Relaxed structures from a DFT study of Al on Ge's site next to N on O's site in GeO2 (P3121)

They can include metastable forms and reference structures, such as a clean host or a free molecule. Learned potentials proposed many of the starting structures, and made any amorphous part.

A periodic cell (AlGe41NO83, charge +1, net moment 1 μB), relaxed in r2SCAN:
126
Lattice="-2.4937 4.3191 -11.3492 12.4683 -4.3191 0 -9.9746 -8.6383 0" pbc="T T T"
Ge -3.737 -6.194 -11.298
Ge 1.345 -6.242 -11.31
Ge 1.354 2.363 -11.292
O -1.486 -0.413 -10.99
O -9.331 -4.734 -10.891
O -4.375 -4.637 -10.864
O 3.122 -0.384 -10.872
O -6.735 -0.29 -10.85
O 8.113 -0.056 -10.859
O 0.681 -4.704 -10.846
O -2.981 1.698 -10.572
O -1.309 -2.998 -9.984
O -6.34 -2.899 -9.991
O 3.683 -2.932 -9.951
O 1.277 -7.254 -9.895
O -3.893 -7.182 -9.864
O 1.253 1.392 -9.845
Ge -2.437 0.135 -9.663
Ge 4.744 -4.222 -9.455
Ge -0.278 -4.299 -9.435
Ge -10.148 -4.242 -9.422
Ge -5.286 -4.175 -9.445
Ge 2.254 0.026 -9.409
Ge 7.171 0.144 -9.439
O -3.688 -0.962 -9.12
O 6.233 -1.25 -8.956
O -1.286 -5.616 -8.918
O 3.718 -5.539 -8.948
O 1.199 -1.248 -8.865
O -1.19 3.107 -8.864
O -6.278 -5.463 -8.816
O -4.184 -3.629 -8.207
O -1.671 0.528 -8.165
O -9.074 -3.87 -8.109
O 0.718 -3.884 -8.065
O 5.735 -3.82 -8.072
O 3.342 0.432 -8.107
O -1.784 -8.196 -8.046
Ge -3.585 -2.071 -7.727
Ge -6.062 -6.654 -7.553
Ge 3.936 -6.616 -7.59
Ge -1.103 -6.68 -7.539
Ge 1.362 -2.358 -7.524
Ge 6.325 -2.267 -7.534
Ge -1.028 2.021 -7.519
O -1.949 -2.349 -7.178
O 0.555 -6.95 -7.07
O -4.399 -6.881 -7.087
O -6.869 -2.491 -7.125
O 3.01 -2.621 -7.029
O 7.978 -2.546 -7.022
O 0.573 1.62 -6.978
O -4.417 -1.491 -6.298
O 0.556 -10.346 -6.154
O 3.065 -6.05 -6.182
O 5.445 -1.632 -6.155
O -6.897 -6.166 -6.09
O -1.922 -6.016 -6.14
O 0.536 -1.755 -6.098
Ge -3.581 -6.275 -5.667
Ge 1.415 -6.31 -5.689
Ge 6.436 -6.173 -5.731
Ge -1.142 -1.946 -5.684
Ge 8.871 -1.904 -5.664
Ge -8.543 -6.403 -5.58
Ge 3.82 -1.99 -5.612
O 3.272 -9.156 -5.17
O 0.774 -4.776 -5.171
O -4.241 -4.733 -5.2
O 5.774 -4.667 -5.158
O -1.733 -9.01 -5.136
O 3.049 -0.547 -5.015
O -1.67 -0.411 -5.02
O -1.348 -3.117 -4.403
O -6.221 -2.974 -4.398
O -3.802 -7.353 -4.307
O 1.256 -7.399 -4.327
O 3.688 -3.079 -4.251
O -8.803 -7.416 -4.169
O 8.792 -2.921 -4.229
Ge -0.299 -4.395 -3.851
Ge -5.284 -4.341 -3.861
Ge -2.775 -8.657 -3.774
Ge 2.264 -8.72 -3.823
Ge 4.748 -4.376 -3.775
Ge 9.667 -4.337 -3.766
Ge 2.143 -0.112 -3.586
O 8.482 -5.528 -3.35
O 1.217 -10.024 -3.281
O -1.318 -5.7 -3.316
O 3.747 -5.73 -3.32
O -6.34 -5.622 -3.322
O 6.194 -1.361 -3.291
O 1.048 -1.258 -2.793
O -4.324 -3.922 -2.457
O 3.255 -8.353 -2.427
O -1.82 -8.262 -2.364
O 0.7 -4.04 -2.445
O 5.695 -3.953 -2.365
O -6.718 -8.249 -2.339
O 10.682 -3.955 -2.243
Ge 3.906 -6.806 -1.955
Ge -3.8 -2.341 -1.994
Ge -6.15 -6.656 -1.92
Ge -1.174 -6.714 -1.897
Ge 6.317 -2.398 -1.887
Ge 1.294 -10.913 -1.801
Ge 1.276 -2.611 -1.666
O -2.126 -2.307 -1.62
O 0.486 -6.984 -1.421
O 5.545 -6.989 -1.415
O -4.495 -6.82 -1.412
O 7.954 -2.625 -1.329
O 2.877 -11.348 -1.219
O 2.939 -2.764 -1.213
Al -1.436 -0.92 -0.894
O 3.071 -6.186 -0.558
O -7.026 -5.979 -0.564
O 7.917 -5.969 -0.571
O -4.518 -10.336 -0.531
O 0.388 -10.193 -0.516
O -1.989 -5.979 -0.534
N 0.051 -2.026 -0.29
Ge 1.419 -6.378 -0.086
Ge -3.653 -6.165 -0.028
Ge 6.29 -6.233 -0.017

A periodic cell (AlGe41NO83, net moment 2 μB), relaxed in r2SCAN:
126
Lattice="-2.4937 4.3191 -11.3492 12.4683 -4.3191 0 -9.9746 -8.6383 0" pbc="T T T"
Ge -3.621 -6.254 -11.347
Ge -1.119 -1.963 -11.323
Ge 3.806 -1.945 -11.338
Al -3.348 2.521 -11.125
O -6.753 -0.395 -10.858
O -9.164 -4.718 -10.839
O -4.243 -4.702 -10.85
O 0.759 -4.742 -10.83
O -1.711 -0.422 -10.798
O 3.194 -0.401 -10.835
O 8.293 -0.332 -10.767
O 1.229 -7.36 -9.979
O -3.795 -7.3 -9.96
O -6.251 -2.994 -9.962
O -1.27 -3.039 -9.954
O 3.698 -3.012 -9.963
O -3.689 1.312 -9.952
O 1.207 1.323 -9.966
Ge -10.197 -4.343 -9.479
Ge -5.229 -4.315 -9.458
Ge 4.74 -4.318 -9.46
Ge 7.237 0.037 -9.458
Ge -0.235 -4.342 -9.449
Ge -2.731 -0.008 -9.431
Ge 2.22 0.009 -9.44
O 6.191 -1.281 -8.971
O -1.266 2.987 -8.976
O -1.266 -5.65 -8.942
O -6.27 -5.617 -8.949
O 3.712 -5.629 -8.948
O -3.739 -1.345 -8.937
O 1.199 -1.306 -8.929
O -9.235 -3.926 -8.078
O -4.237 -3.938 -8.068
O 0.757 -3.929 -8.067
O 5.746 -3.904 -8.095
O 3.231 0.412 -8.073
O -1.81 -8.219 -8.015
O -1.722 0.373 -8.042
Ge -6.117 -6.681 -7.569
Ge 3.853 -6.698 -7.572
Ge -3.611 -2.395 -7.551
Ge 1.363 -2.377 -7.555
Ge 6.362 -2.348 -7.602
Ge -1.124 1.937 -7.576
Ge -1.139 -6.688 -7.541
O -4.47 -6.928 -7.055
O -6.965 -2.616 -7.065
O 3.017 -2.604 -7.059
O 8.009 -2.579 -7.079
O 0.529 1.721 -7.065
O 0.512 -6.924 -7.038
O -1.976 -2.65 -6.999
O 0.526 -10.321 -6.209
O -6.957 -6.017 -6.185
O -1.977 -5.995 -6.17
O 3.015 -6.041 -6.184
O -4.472 -1.723 -6.183
O 0.521 -1.723 -6.169
O 5.525 -1.712 -6.202
Ge -8.606 -6.267 -5.678
Ge -3.625 -6.263 -5.679
Ge 1.368 -6.268 -5.665
Ge 6.344 -6.269 -5.686
Ge 3.879 -1.942 -5.688
Ge 8.847 -1.9 -5.707
Ge -1.124 -1.948 -5.645
O -1.738 -8.999 -5.167
O 3.236 -9.044 -5.162
O -4.259 -4.718 -5.177
O 5.724 -4.725 -5.174
O -1.745 -0.391 -5.166
O 3.276 -0.385 -5.186
O 0.771 -4.71 -5.148
O -8.748 -7.34 -4.305
O -3.77 -7.31 -4.286
O 1.214 -7.33 -4.283
O -6.283 -3.007 -4.296
O 3.728 -2.998 -4.302
O 8.696 -2.96 -4.32
O -1.245 -2.974 -4.223
Ge 2.236 -8.652 -3.784
Ge -2.737 -8.62 -3.781
Ge -5.267 -4.333 -3.808
Ge -0.202 -4.301 -3.757
Ge 4.746 -4.312 -3.784
Ge 9.715 -4.269 -3.813
Ge 2.27 -0.007 -3.807
O 1.215 -9.97 -3.277
O -6.278 -5.638 -3.27
O -1.251 -5.6 -3.253
O 3.704 -5.611 -3.265
O 8.647 -5.575 -3.339
O 1.281 -1.349 -3.318
O 6.214 -1.296 -3.273
O -6.723 -8.247 -2.412
O -1.743 -8.217 -2.4
O 3.233 -8.242 -2.408
O -4.254 -3.896 -2.437
O 0.748 -3.886 -2.353
O 5.773 -3.919 -2.423
O 10.689 -3.923 -2.403
Ge -3.756 -2.307 -1.961
Ge 1.356 -11.019 -1.882
Ge -6.113 -6.704 -1.89
Ge -1.115 -6.678 -1.882
Ge 3.844 -6.694 -1.899
Ge 6.377 -2.369 -1.9
Ge 1.445 -2.345 -1.882
O 3.009 -11.256 -1.389
O -4.46 -6.922 -1.386
O 0.526 -6.931 -1.362
O 5.495 -6.936 -1.388
O 3.111 -2.624 -1.423
O 8.031 -2.595 -1.399
N -2.032 -2.381 -1.227
O -4.417 -10.366 -0.495
O 0.523 -10.332 -0.509
O 3.022 -6.056 -0.497
O -6.962 -6.046 -0.513
O -1.978 -5.99 -0.523
O 7.933 -5.983 -0.547
O 0.669 -1.633 -0.531
Ge 3.858 -10.609 -0.004
Ge -3.619 -6.26 -0.001
Ge 3.897 -1.955 -0.011

A periodic cell (AlGe41NO83, charge -1, net moment 1 μB), relaxed in r2SCAN:
126
Lattice="-2.4937 4.3191 -11.3492 12.4683 -4.3191 0 -9.9746 -8.6383 0" pbc="T T T"
Ge -3.613 -6.273 -11.333
Ge -1.132 -1.943 -11.324
Al -3.519 2.441 -11.314
O 3.244 -0.405 -10.861
O -9.172 -4.716 -10.818
O -4.236 -4.717 -10.84
O 0.752 -4.739 -10.832
O -6.744 -0.408 -10.836
O -1.735 -0.407 -10.808
O 8.284 -0.344 -10.817
O 1.234 -7.341 -9.966
O -6.27 -3.018 -9.971
O -1.27 -3.027 -9.957
O 3.709 -3.001 -9.986
O -3.738 1.349 -9.962
O 1.232 1.309 -9.974
O -3.772 -7.307 -9.941
Ge -10.209 -4.338 -9.463
Ge -5.23 -4.319 -9.459
Ge -0.239 -4.332 -9.451
Ge 4.738 -4.302 -9.458
Ge -2.774 0.041 -9.459
Ge 2.261 -0.005 -9.476
Ge 7.274 0.009 -9.49
O 1.232 -1.315 -8.962
O 6.202 -1.275 -8.954
O -6.264 -5.624 -8.944
O -1.27 -5.636 -8.935
O 3.697 -5.604 -8.94
O -3.763 -1.317 -8.95
O -1.259 3 -8.935
O -9.232 -3.908 -8.074
O -4.244 -3.916 -8.072
O 0.762 -3.92 -8.075
O 5.733 -3.895 -8.082
O -1.746 0.379 -8.065
O 3.246 0.4 -8.086
O -1.792 -8.228 -8.032
Ge -6.116 -6.692 -7.568
Ge 3.844 -6.677 -7.568
Ge -3.615 -2.367 -7.571
Ge 1.377 -2.368 -7.576
Ge 6.371 -2.344 -7.594
Ge -1.133 1.925 -7.563
Ge -1.143 -6.696 -7.547
O -6.968 -2.583 -7.075
O 3.025 -2.603 -7.061
O 8.005 -2.61 -7.05
O -4.474 -6.919 -7.038
O 0.509 -6.919 -7.038
O -1.973 -2.627 -7.043
O 0.52 1.698 -7.05
O 0.524 -10.357 -6.18
O -6.969 -6.03 -6.192
O -1.982 -6.009 -6.172
O 3.004 -6.03 -6.177
O -4.469 -1.719 -6.186
O 0.526 -1.693 -6.207
O 5.526 -1.704 -6.196
Ge -8.613 -6.279 -5.67
Ge -3.629 -6.253 -5.662
Ge 1.352 -6.255 -5.657
Ge 6.348 -6.268 -5.683
Ge 8.849 -1.955 -5.67
Ge -1.116 -1.944 -5.68
Ge 3.88 -1.941 -5.686
O 3.234 -9.054 -5.156
O 5.737 -4.722 -5.162
O -1.748 -0.4 -5.175
O 3.262 -0.393 -5.174
O -1.729 -9.043 -5.147
O -4.253 -4.713 -5.145
O 0.734 -4.714 -5.147
O -8.751 -7.346 -4.293
O -3.765 -7.327 -4.288
O 1.211 -7.335 -4.287
O -6.31 -3.028 -4.323
O -1.245 -2.986 -4.286
O 3.731 -3.003 -4.306
O 8.694 -3.024 -4.294
Ge -2.731 -8.632 -3.776
Ge 2.236 -8.649 -3.778
Ge -5.268 -4.313 -3.773
Ge 4.746 -4.314 -3.779
Ge 9.717 -4.344 -3.789
Ge 2.256 -0.02 -3.788
Ge -0.218 -4.281 -3.732
O 1.213 -9.963 -3.269
O 8.704 -5.662 -3.287
O -6.287 -5.648 -3.293
O -1.25 -5.608 -3.258
O 3.708 -5.616 -3.268
O 1.259 -1.349 -3.298
O 6.216 -1.303 -3.263
O -6.728 -8.245 -2.405
O -1.741 -8.218 -2.398
O 3.228 -8.232 -2.402
O -4.335 -3.912 -2.369
O 0.862 -3.927 -2.415
O 5.755 -3.915 -2.408
O 10.721 -3.934 -2.414
Ge 1.356 -11.031 -1.885
Ge -6.12 -6.693 -1.901
Ge -1.121 -6.672 -1.881
Ge 3.845 -6.684 -1.889
Ge -3.545 -2.41 -1.888
Ge 1.401 -2.354 -1.853
Ge 6.372 -2.372 -1.885
O 3.014 -11.245 -1.391
O -4.472 -6.926 -1.386
O 0.519 -6.93 -1.358
O 5.49 -6.935 -1.389
N -1.848 -2.717 -1.416
O 3.089 -2.597 -1.417
O 8.023 -2.601 -1.383
O -4.429 -10.353 -0.492
O 0.522 -10.336 -0.516
O -6.964 -6.039 -0.517
O -1.981 -6.032 -0.501
O 3.01 -6.036 -0.5
O 8.002 -6.031 -0.547
O 0.622 -1.659 -0.502
Ge 3.857 -10.605 -0.002
Ge -3.63 -6.27 0
Ge 6.371 -6.269 -0.031
Ge 3.883 -1.948 -0.009
